DFT results

compound & space group & functional & shear modulus (VRH average) [GPa] & modulus of elasticity (Hill average) [GPa] & Poisson's ratio (Voigt–Reuss–Hill average) & polycrystalline P-wave velocity [km s⁻¹] & polycrystalline shear wave velocity [km s⁻¹] & Debye temperature derived from elastic moduli [K] \\
\hline
Ba$_2$SrHf$_3$O$_9$ & Pmm2, orthorhombic & MACE-MPA-0 (machine-learned potential) & 96.08 & 239.9 & 0.248 & 6.036 & 3.493 & 471.8 \\